First-principles data

Formula & Symmetry & System & Theory & Formation energy from the elements [eV atom⁻¹] \\
\hline
NiPtF6 & R-3 & - & r2SCAN+U & -1.9 \\
PbHfS$_{3}$ & Pnma, orthorhombic & - & DFT-r2SCAN & -1.4 \\
Sc$_{4}$Fe$_{4}$Ge$_{7}$ & I4/mmm, tetragonal & - & DFT-r2SCAN & -0.5 \\
Ti8C4O3 & C2/m & - & DFT-r2SCAN & -1.7 \\
Ti$_{2}$Co$_{3}$Pt$_{3}$ & Pmmm, orthorhombic & - & DFT-r2SCAN & -0.6 \\
Li$_{2}$BeGeSe$_{4}$ & I$\bar{4}$, tetragonal & - & DFT-r2SCAN & -0.9 \\
KSnO2 & P-1 & - & DFT-r2SCAN & -1.7 \\
cubic antiperovskite Mg$_{3}$SbN & - & - & DFT-r2SCAN & -0.8 \\
EuAl & Pmmn, orthorhombic & - & DFT-r2SCAN & -0.4 \\
Rb2VO3 & Cmce & - & DFT-HSE06 & -2.2 \\
SrPt$_{2}$B & P6$_{2}$22, hexagonal & - & DFT-r2SCAN & -0.8 \\
NaPr$_{2}$RuO$_{6}$ & P2$_{1}$/c, monoclinic & - & r2SCAN+rVV10 & -2.6 \\
Sc$_{2}$FeRu$_{2}$Rh$_{3}$B$_{2}$ & Pbam, orthorhombic & - & DFT-r2SCAN & -0.7 \\
In$_{2}$As$_{2}$Te$_{5}$ & P$\bar{3}$m1, trigonal & - & vdW-DF-cx & -0.1 \\
ScAsO$_{3}$ & R3m, rhombohedral & - & DFT-HSE06 & -2.4 \\
Ba$_{2}$CrO$_{4}$ & P2$_{1}$/c, monoclinic & - & DFT-r2SCAN & -2.8 \\
K$_{3}$NaRu$_{2}$O$_{8}$ & P$\bar{3}$m1, trigonal & - & DFT-r2SCAN & -1.5 \\
Cu$_{2}$Sc$_{2}$O$_{5}$ & Pna2$_{1}$, orthorhombic & - & DFT-HSE06 & -2.4 \\
ZrTaTe$_{4}$ & P$\bar{3}$m1, trigonal & - & r2SCAN+rVV10 & -0.7 \\
MnPdSb6 & C2/m & - & DFT-r2SCAN & -0.2 \\
YBiTe$_{3}$ & R3m, rhombohedral & - & r2SCAN+rVV10 & -1.0 \\
La$_{4}$Sn$_{3}$ & I$\bar{4}$3d, cubic & - & r2SCAN+rVV10 & -0.9 \\
YSb$_{3}$ & P6$_{3}$/mmc, hexagonal & non-spin-polarized & DFT-r2SCAN & -0.4 \\
Sr$_{3}$AlO$_{4}$F & I4/mcm, tetragonal & - & DFT-r2SCAN & -3.4 \\